DFT results

According to HSE06, the O2 interstitial in amorphous In-Ga oxide with a cation ratio of In:Ga = 1:1 (at a site beside a void where it rests at charge 0 as a triplet O2 molecule, with O bonded to no metal, and O bonded to no metal) (remark: a learned potential made the glass; not checked against measurements, and a related check on crystals missed; one site in one model) has a trap depth E_c − E_t (0/−1) of 0.27 eV.